Simulation summary

Crystal	System	Theory	Remark	Eth (thermochemical, 0 K) [eV]
gas-phase dissociative electron attachment e⁻ + Sb(tBu)Cl2 → Sb(tBu)Cl + Cl⁻	-	ωB97M-V//ωB97X-D3(BJ)	not checked against measurements	-0.09
the gas-phase dissociative electron attachment e⁻ + La(NH2)(NEtMe)2 → La(NH2)(NEtMe)⁻ + NEtMe	-	B2GP-PLYP-D3(BJ)//ωB97X-D3(BJ)	not checked against measurements	2.91
gas-phase ion-pair formation e⁻ + GeCl3(hfac) → GeCl2(hfac)⁺ + Cl⁻ + e⁻	hfac: hexafluoroacetylacetonato	r2SCAN-D4//ωB97X-D3(BJ)	not checked against measurements	6.70
the gas-phase dissociative ionization e⁻ + CoCl2(thf) → CoCl(thf) + Cl⁺ + 2 e⁻	thf: tetrahydrofuran	ωB97M-V//ωB97X-D3(BJ)	not checked against measurements	16.81
the gas-phase dissociative ionization e⁻ + Pt(OH)(dmap) → Pt(dmap)⁺ + OH + 2 e⁻	dmap: 1-dimethylamino-2-propoxo	PBE0-D3(BJ)//ωB97X-D3(BJ)	not checked against measurements	10.23
gas-phase dissociative ionization e⁻ + CuF(hfac) → Cu(hfac)⁺ + F + 2 e⁻	hfac: hexafluoroacetylacetonato	r2SCAN-D4//ωB97X-D3(BJ)	not checked against measurements	12.45
gas-phase dissociative ionization e⁻ + LaCl3(NMe3) → LaCl3 + NMe3⁺ + 2 e⁻	-	PBE0-D3(BJ)//ωB97X-D3(BJ)	not checked against measurements	9.04
electron-impact ion-pair formation from gas-phase Fe(CO)3(PF3) producing Fe(CO)2(PF3)⁻ and CO⁺	-	r2SCAN-D4//ωB97X-D3(BJ)	not checked against measurements; the double hybrid and the other functionals disagree; a ground state's spin is unsure	13.60
dissociative (e,2e) ionization of gas-phase Cr(CO)4(PH3) to PH3⁺ and neutral Cr(CO)4	-	B2GP-PLYP-D3(BJ)//ωB97X-D3(BJ)	not checked against measurements	11.35
gas-phase dissociative ionization e⁻ + CoCp(CO)(py) → Co(CO)(py) + Cp⁺ + 2 e⁻	py: pyridine	r2SCAN-D4//ωB97X-D3(BJ)	not checked against measurements; a ground state's spin is unsure	10.85
the gas-phase dissociative electron attachment e⁻ + NbF5(NCMe) → NbF5⁻ + MeCN	NCMe: acetonitrile	ωB97M-V//ωB97X-D3(BJ)	not checked against measurements	-1.10
gas-phase dissociative electron attachment e⁻ + Ti(NMe2)2 → Ti(NMe2)⁻ + NMe2	-	CCSD(T)//ωB97X-D3(BJ)	not checked against measurements	2.94
gas-phase ion-pair formation e⁻ + TaCl4(NMe2) → TaCl4⁻ + NMe2⁺ (rearranged) + e⁻	-	ωB97M-V//ωB97X-D3(BJ)	not checked against measurements; a ground state's spin is unsure	6.98
gas-phase dissociative electron attachment e⁻ + Cu(acac)(py) → Cu(acac)⁻ + pyridine	acac: acetylacetonato, py: pyridine	r2SCAN-D4//ωB97X-D3(BJ)	not checked against measurements	1.04
gas-phase dissociative ionization e⁻ + LaH(OEt)2 → La(OEt)2⁺ + H + 2 e⁻	-	PBE0-D3(BJ)//ωB97X-D3(BJ)	not checked against measurements	7.40
gas-phase dissociative ionization e⁻ + Fe(CO)4(NMe3) → Fe(CO)3(NMe3) + CO⁺ + 2 e⁻	-	B2GP-PLYP-D3(BJ)//ωB97X-D3(BJ)	not checked against measurements; the double hybrid and the other functionals disagree; spin-contaminated	17.14